DFT results

| Compound | Space group | Case | Functional | Remark | Result |
|---|---|---|---|---|---|
| model native oxide of Cu: Cu2O(100), bridging OH coverage 5.6 per nm² | - | reaction OH* + BuPO3H2 → O2P(OH)Bu* + H2O (BuPO3H2 = butylphosphonic acid), in-plane cell area 1.43 nm² | HSE06-D3(BJ)//r2SCAN+rVV10 | r2SCAN+rVV10 missed its lab check on barriers | ETS − EIS, with the adsorbed state as initial state (IS) 0.57 eV; transition-state energy relative to the separated reactants -1.12 eV |
| amorphous In-Ga-Zn oxide (In:Ga:Zn = 3:1:1) | - | O atom (bonded to 2 In, 1 Ga and 1 Zn; 3.92 Å from the defect) at an O vacancy holding one H (charge -1; as H on metal; the missing O was bonded to 3 In; nearest metals In at 1.8 Å, In at 1.9 Å, In at 2.1 Å, Ga at 3.5 Å and In at 3.7 Å) | DFT (r2SCAN) | such values missed their lab check; a learned potential made the glass; it may ionize in a larger cell; metals trap two of the electrons, and in HSE06 such forms are almost never as stable as charge +1; the sign means little, as η is near 1 | ¹⁷O NMR quadrupolar coupling parameter C_Q -1.79 MHz; EFG asymmetry parameter η 0.98 |
| amorphous HfO2 surface with an OH density of 6.7 nm⁻² | - | reaction O-H* + HfCp2Me2 → O-Hf(C5H5)2Me* + CH4 (HfCp2Me2 = bis(cyclopentadienyl)dimethylhafnium) at a full inhibitor layer of (dimethylamino)trimethylsilane (bound by SiMe3(NMe2) + H* → SiC3H9* + C2H7N; 2.5 per nm²), at a gas pressure of 10 Pa, in a 1.19 nm² simulation cell | transition-state theory on r2SCAN+rVV10 | not checked against measurements; one patch of a glass that a learned potential made; with estimated vibrations | Ea(from adsorbed state, 250 °C) in the Arrhenius rate law 2.10 eV; log10(A / s⁻¹) for the reaction from the adsorbed state at 250 °C 11.3; log10(k/s⁻¹) from the adsorbed state at 250 °C -8.9; lg(k_rev/s⁻¹), T = 250 °C -10.1; Arrhenius activation energy of the gaseous product's desorption step, 250 °C 0.05 eV; log10 A (s⁻¹) for desorption of the gaseous product at 250 °C 12.9 |
| m-zirconia | - | Pd_Zr defect | DFT (r2SCAN) | - | net atomic charge of Pd from Bader analysis, defect charge state 0 1.53 e; net atomic charge of Pd from Bader analysis, defect charge state -1 1.32 e; net atomic charge of Pd from Bader analysis, defect charge state -2 0.93 e; net atomic charge of Pd from Bader analysis, defect charge state -3 0.62 e; net atomic charge of Pd from Bader analysis, defect charge state -4 0.13 e |
| a-Al2O3 on a-InGaZn4O7 | - | O vacancy with added 2 H (charge +2; 1.4 Å into the amorphous Al2O3 from the interface; nearest its centre are Al at 1.3 Å, O at 1.4 Å and O at 1.5 Å) in a stack | PBEsol on HSE06 geometries | atoms' shifts narrowly missed their lab check; one small model of the interface; includes a wider rearrangement of the stack | initial-state shift in the 2p binding energy of one gallium atom caused by the defect centered 3.1 Å away -0.06 eV; initial-state shift in the 2p binding energy of one zinc atom caused by the defect centered 3.2 Å away 0.80 eV; initial-state shift in the 2p binding energy of one aluminum atom caused by the defect centered 3.4 Å away 0.83 eV; initial-state shift in the 1s binding energy of one oxygen atom caused by the defect centered 3.5 Å away -0.07 eV; initial-state shift in the 1s binding energy of one oxygen atom caused by the defect centered 3.6 Å away 2.09 eV; initial-state shift in the 1s binding energy of one oxygen atom caused by the defect centered 3.7 Å away 0.56 eV |
| reaction MoH2Cp2* → MoH2(Cp)* + (Cp)* on Mo(110) precovered with 1.7 (Cp) per nm² | - | slab cell with a surface area of 1.75 nm² | r2SCAN+rVV10//rev-vdW-DF2 | the same calculation in rev-vdW-DF2 missed its lab check on clean surfaces' barriers; the barrier may be far too high, as the path may not begin at the reactant's lowest pose; the clean surface was searched harder than the layer; the clean surface's value is doubtful | change in transition-state energy from the clean surface, with both energies relative to the gas 1.19 eV |
| (111)-oriented Si with 100% of its top-layer atoms carrying one CH3 apiece | - | etch step (*Si)3Si(CH3) + HF(g) → (*Si)3SiF + CH4(g) (HF replacing CH3), A_cell = 1.15 nm² | transition-state theory on RPBE//r2SCAN+rVV10 | r2SCAN+rVV10 missed its lab check on barriers | log10 reaction rate (s⁻¹ per free site, from gas, 1 Torr, 25 °C) -35.9; log10 reaction rate (s⁻¹ per free site, from gas, 1 Torr, 250 °C) -19.2; log10 reaction rate (s⁻¹ per free site, from gas, 1 Torr, 600 °C) -10.2 |
| SiCH2CHCH2(ads) on NiSi2(111) with Si termination | - | - | optB88-vdW//rev-vdW-DF2 | the same calculation in rev-vdW-DF2 missed its lab check | formation energy referenced to gas-phase CH4, SiH4 and H2 2.15 eV |
| reaction Cu(acac)2* → Cu(CH3C(O)CHC(CH2)O)(acac)* + H* on Al-terminated θ-CuAl2(001) precovered with 3.8 CH3 per nm² | - | 1.83 nm² cell, acac: acetylacetonate | r2SCAN+rVV10//rev-vdW-DF2 | the same calculation in rev-vdW-DF2 missed its lab check on clean surfaces' barriers; the surface itself rearranges; the search may have missed a lower arrangement of the layer; the clean surface's value is doubtful | change in transition-state energy from the clean surface, with both energies relative to the gas -0.52 eV |
| polar orthorhombic Hf0.5Zr0.5O2 (space group 29) with cation-site Sr at 3.12% and compensating O vacancies on 1.56% of the O sublattice | - | zero stress, single Zr16Hf15SrO63 SQS, lowest-energy unconstrained switching path found, 32 f.u. reversed | DFT-PBEsol | not checked against measurements | switching barrier Eb 42.3 meV per formula unit |
| amorphous Al2O3 surface with an OH density of 7.2 nm⁻² | - | reaction C3H9Si* + H2 → C3H10Si + H* at a full inhibitor layer of (diethylamino)trimethylsilane (bound by SiMe3(NEt2) + H* → SiC3H9* + C4H11N; 2.7 per nm²), at a gas pressure of 10 Pa, in a 1.11 nm² simulation cell | transition-state theory on rev-vdW-DF2//r2SCAN+rVV10 | r2SCAN+rVV10 missed its lab check on layers' densities and losses; one patch of a glass that a learned potential made; the slab has a lower form; with estimated vibrations | lg(r_net / s⁻¹) per site, competing pathways excluded, T = 150 °C -24.4; lg(r_net / s⁻¹) per site, competing pathways excluded, T = 250 °C -19.2; lg(r_net / s⁻¹) per site, competing pathways excluded, T = 350 °C -15.8; lg(r_net / s⁻¹) per site, competing pathways excluded, T = 450 °C -13.2 |
| MoF6 adsorbed on bare Co(0001) | - | coverage 1.19 per nm², intact | r2SCAN+rVV10 | at best metastable, as a reacted form is lower in r2SCAN+rVV10 | shortest bond length between an F atom of the adsorbate and an Co atom of the surface 2.01 angstrom; largest Mo-F bond length change, adsorbed minus free molecule 0.163 angstrom |
| gas-phase ion-pair formation e⁻ + YCl3(NHMe2) → YCl3⁻ + HNMe2⁺ + e⁻ | - | - | PBE0-D3(BJ)//ωB97X-D3(BJ) | not checked against measurements | thermochemical onset at 0 K 8.17 eV |
| the gas-phase reaction Zn(nacnac)2 → Zn(nacnac) + nacnac | - | nacnac: N,N'-dimethyl-2,4-pentanediiminato | PBE0-D3(BJ) | - | d_reactant(Zn-N), leaving ligand 1.974 angstrom; total Wiberg-Mayer bond index to the leaving ligand 0.49; Bader fragment charge of the leaving ligand before dissociation -0.61 e; De to unrelaxed fragments 444 kJ mol⁻¹ |
| vitreous MgAl2O4 | - | reaction Al-O + H2O → Al-OH + H-O of one molecule with one Al-O bond, at one 1.84 Å bond picked for a low transition state, with the attacked Al bonded to 5 O, and the leaving O to 2 Al and 1 Mg at angles of 94° and 141° to the bond, with the molecule beside it, before it reacts | r2SCAN+rVV10 | a learned potential made the glass; other bonds change too | partial charge of the attacked aluminum from Bader analysis 2.49 e; Bader charge on the leaving O atom -1.64 e; Bader charge on the O atom of the molecule -1.36 e; AIM charge on the hydrogen atom being transferred 0.66 e |
| wurtzite CdS | P63mc | P on Cd's site | hybrid DFT (HSE06) | - | E(+/3+) - E_VBM 0.89 eV; E_CBM - E(+/3+) 1.34 eV |
| a-InGaZnO4 model prepared by cooling at 3 K/ps | - | In atom (neighbours O at 2.14, 2.14, 2.17, 2.20 and 2.23 Å; nearest metal Zn at 3.13 Å; 2.63 Å from the defect) at interstitial H (charge +1; as a hydroxyl; nearest metals Ga at 2.3 Å, Ga at 2.4 Å, In at 2.6 Å, Ga at 3.0 Å and Ga at 3.0 Å) | r2SCAN ΔSCF | not checked against measurements; a learned potential made the glass; without the cell's charged background, about 0.2 eV higher per unit of positive charge | indium 3d core-level binding energy minus its mean value in the film without defects 0.58 eV |
| gaseous H2O | - | 10 Pa in 100 Pa N2 | unimolecular rate theory on PBE0-D3(BJ) | the same calculation in ωB97M-V missed its lab check on main-group rates | lg(k_upper / s⁻¹) at 100 °C, one-step unimolecular decomposition, sum over channels -58.2; lg(k_upper / s⁻¹) at 200 °C, one-step unimolecular decomposition, sum over channels -44.1; lg(k_upper / s⁻¹) at 300 °C, one-step unimolecular decomposition, sum over channels -35.0; lg(k_upper / s⁻¹) at 400 °C, one-step unimolecular decomposition, sum over channels -28.5 |
| host O atom near the interface of a-Al2O3 on a-InGa3Zn2O8 | - | 1.1 Å into the amorphous InGa3Zn2O8 from interface 1, total charge +1, reaction: O-H → H on another O, sought towards the channel's middle | DFT (r2SCAN) | one path at one site in one model; an end point may not be fully relaxed; only H's modes are counted, with one too many at the saddle; not checked against measurements | ZPE(TS) − ZPE(initial state), H isotope -0.099 eV; zero-point energy contribution to the forward reaction barrier for deuterium -0.070 eV; zero-point energy correction to the reverse barrier for hydrogen -0.102 eV; ZPE correction to the reverse activation energy (D) -0.072 eV; change in reaction energy due to zero-point energy, for hydrogen 0.003 eV; ΔE_ZPE (reaction, D) 0.002 eV |
| β-silicon nitride | P63/m, hexagonal | O_i-C_N associate, charge +2, spin 1/2, on the N site with 3 Si at a mean 1.73 Å, about C1 symmetry, nucleus: Si with 3 N at 1.67 to 1.70 Å and 1 O at 1.78 Å, 2.62 Å from the atom with the most spin | hybrid DFT (HSE06) | - | net spin within the atom's Voronoi cell 0.011 electrons; s-projected spin magnetization within the atom's PAW sphere 0.003 electrons; local p-channel spin population (PAW-sphere projection) 0.006 electrons; integrated d spin density inside the atomic PAW sphere 0.003 electrons |
| wurtzite GaN | P63mc | vacancy of Ga next to interstitial H, net spin 2 μB at charge 0 and 1 μB at charge -1 | HISS | the spin is unsure; such barriers missed their lab check, and real ones can be far lower | Eb (Marcus), electron capture, q = 0 0.85 eV; Marcus activation energy for hole capture by the defect in charge state -1 0.35 eV |
| In atom dissolved interstitially in amorphous TaN | - | relaxed from the largest voids, site-averaged | DFT (r2SCAN) | not checked against measurements; a learned potential made the glass | formation energy with μ_In = E(bulk In) 1.82 eV |
| amorphous SiO2 with 4.1 OH per nm² | - | reaction O-H* + Mo(cht)(CO)3 → O-Mo(CO)3(cht·H)* (Mo(cht)(CO)3 = tricarbonyl(cycloheptatriene)molybdenum) at a full inhibitor layer of trimethoxy(propyl)silane (bound by Si(nPr)(OMe)3 + H* → SiC5H13O2* + CH4O; 2.8 per nm²), 1.45 nm² cell, gas at 10 Pa | transition-state theory on rev-vdW-DF2//r2SCAN+rVV10 | not checked against measurements; from a constrained structure, not a true saddle; one patch of a glass that a learned potential made; the final products' energy is unknown; the slab has a lower form; with estimated vibrations | lg(r_net / s⁻¹) per site, competing pathways excluded, T = 150 °C -29.8; lg(r_net / s⁻¹) per site, competing pathways excluded, T = 250 °C -24.4; lg(r_net / s⁻¹) per site, competing pathways excluded, T = 350 °C -20.7 |
| gas-phase reaction W(OMe)6 → W(OMe)5 + OMe | - | - | a collision-limit estimate on ωB97M-V//PBE0-D3(BJ) | not checked against measurements | log₁₀ of the upper-bound high-pressure-limit rate coefficient in s⁻¹ at 200 °C -13.3; log₁₀ of the upper-bound high-pressure-limit rate coefficient in s⁻¹ at 300 °C -7.5; log₁₀ of the upper-bound high-pressure-limit rate coefficient in s⁻¹ at 400 °C -3.4 |